Computed values

DFT (r2SCAN) predicts that ScAl3CO4 in R3m has a formation energy of -2.55 eV per atom.

DFT (r2SCAN) gives Ti4Ni3Pd in Amm2 a density of 7.10 g/cm³, an energy above competing phases of 53 meV/atom, a cohesive energy of 4.99 eV/atom and a states at Fermi level of 0.91 per eV per atom.

DFT (PBE) gives CuAu-type NbIr a shear modulus of 107 GPa and a Young's modulus of 282 GPa. Experiment gives NbIr (P4/mmm) a Young's modulus of 268 GPa (L1_0).

DFT (r2SCAN) gives ThCr2Si2-type SrCo2Si2 in I4/mmm a density of 5.26 g/cm³, a cohesive energy of 4.57 eV/atom and a states at Fermi level of 0.316 per eV per atom.

hybrid DFT (HSE06) predicts that ZnGeS2 in P63mc has a calculated band gap of 2.01 eV.

hybrid DFT (HSE06) predicts that MgHfF6 in Fm-3m has a calculated least direct gap of 9.75 eV.

DFT (PBE) gives GdRuPO in P4/nmm a volume of 16.1 Å³ per atom.

r2SCAN+rVV10 gives CrOsBr8 in C2 a volume of 27.8 Å³ per atom.

DFT (PBE) gives LiSc2Al3 in P-3m1 a net magnetic moment of 0.00 μB per atom.

DFT (r2SCAN) predicts that Na2InSbS4 in P2/m has a net magnetic moment of 0.00 μB per atom.

DFT (r2SCAN) gives LiNdS2 in R-3m a bulk modulus of 46 GPa.

r2SCAN+rVV10 gives Ca2La2O2S3 in R-3m a net magnetic moment of 0.00 μB per atom.

r2SCAN+U predicts that LiCo2F6 in C2/c has a formation energy of -2.45 eV per atom.

DFT (r2SCAN) gives La6OsGa2 in Immm a formation energy of -0.36 eV per atom.

DFT (r2SCAN) gives CsZn4As3 in P4/mmm a shear modulus of 24 GPa and a Young's modulus of 59 GPa.

DFT (r2SCAN) predicts that TiPtGa in P63/mmc has a net magnetic moment of 0.00 μB per atom.